Calculated properties

## YNiSb(110) [F4̄3m]/titanium dioxide (110) [P4₂/mnm] heterojunction
r2SCAN+rVV10 with HSE06 band edges results
valence-band offset (YNiSb minus TiO₂): 3.07 eV
conduction-band offset (YNiSb minus TiO₂): 0.0966 eV

## P63mc CdS(10-10) on I4/mmm Ba2ZnN2(101)
r2SCAN+rVV10 with HSE06 band edges results
valence-band offset (CdS minus Ba₂ZnN₂): -0.921 eV
conduction-band offset (CdS minus Ba₂ZnN₂): 0.0868 eV